DFT results

With r2SCAN+rVV10, we obtain for an isolated Cl atom on free-standing pristine single-layer 1H-WSe₂ (at the transition state for passing through) (remark: bonds of the sheet break open; new bonds form within the sheet; within the noise) a harmonic wavenumber of the guest with the sheet held still (3rd highest mode) of 67 cm-1.

With r2SCAN+rVV10, we obtain for one Se atom on free-standing graphene with a four-atom hole (one C and its three neighbours) (at the transition state for passing through) (remark: bonds of the sheet break open) a harmonic wavenumber of the guest with the sheet held still (highest mode) of 383 cm-1 and a harmonic wavenumber of the guest with the sheet held still (2nd highest mode) of 321 cm-1.